First-principles data

| Compound | Case | Functional | Remark | Result |
|---|---|---|---|---|
| C substituting for Si at the coincidence interface of Pnma NiSi(010) with Ta-terminated WC-type TaN(0001) | most stable site, one solute atom per 1.42 nm², matched at 5:19 surface cells, rotated by 7.4°, TaN strained by 3.5% and -3% | r2SCAN meta-GGA | an idealized interface, with no sites tried inside the TaN | solute-to-nearest-Si distance for the C solute 1.89 Å; solute-to-nearest-Ta distance for the C solute 2.15 Å; net Bader charge of the C solute -2.29 e; atomic volume of the C solute (Voronoi) 11.3 Å^3 |
| C substituting for Si at the coincidence interface of Pnma NiSi(010) with two sheets of graphene | ground-state site, one solute per 1.13 nm², 4:21 surface-cell ratio, relative rotation 12.6°, graphene under 2.4% and 1% strain | r2SCAN+rVV10 | an idealized interface, with no sites tried inside the graphene; a lower, rearranged form isn't counted | solute-to-nearest-Si distance for the C solute 1.85 Å; solute-to-nearest-Ni distance for the C solute 1.92 Å; net Bader charge of the C solute -1.85 e; atomic volume of the C solute (Voronoi) 12.8 Å^3 |